Ag1 Co1 F6 Ni1 in C2/c was studied in r²SCAN+U and HSE06, where its highest LO frequency of the IR-active modes equals 555 cm-1. Ca2ZnAsP in Cmc21 (at 600 K) was studied in r2SCAN meta-GGA, where its a-axis κph within one 100 nm crystallite equals 1.8 W/m·K, its phonon thermal conductivity in the b direction inside one 100 nm grain equals 0.85 W/m·K and its single-grain lattice thermal conductivity κl (c axis, 100 nm grain) equals 1.2 W/m·K. Within r2SCAN meta-GGA, ZrSiO4 in I41/amd is found to have a mass-specific heat capacity at 300 K of 0.546 kJ/(kg K). Within r²SCAN + spin-orbit coupling, p-type carriers in Cd3 S4 Zn1 in P-43m is found to have a thermoelectric power (TEP) at 300 K with doping of 1e+18 per cubic centimetre of 610 μV/K, a thermoelectric power (TEP) at 300 K with doping of 1e+19 per cubic centimetre of 413 μV/K, a thermoelectric power (TEP) at 300 K with doping of 1e+20 per cubic centimetre of 226 μV/K and a thermoelectric power (TEP) at 300 K with doping of 1e+21 per cubic centimetre of 76 μV/K.